Simulation summary

A Zn atom (bonded to 4 O; 3.43 Å from the defect) at an O vacancy holding one H (charge +1; as H on metal; the missing O was bonded to 1 In and 3 Zn; nearest metals Zn at 1.8 Å, Zn at 2.0 Å, In at 2.2 Å, Zn at 2.6 Å and Ga at 3.3 Å) in amorphous-phase InGaZnO4 was studied in r2SCAN meta-GGA (remark: not checked against measurements; a learned potential made the glass; without the cell's charged background, about 0.2 eV higher per unit of positive charge; with the core hole its sign may differ), where its Zn 1s BE shift (initial state only) vs. mean Zn BE of the defect-free film equals 0.26 eV and its initial-state contribution to the Zn 1s binding energy shift, referenced to the same atom with no defect present equals 0.05 eV.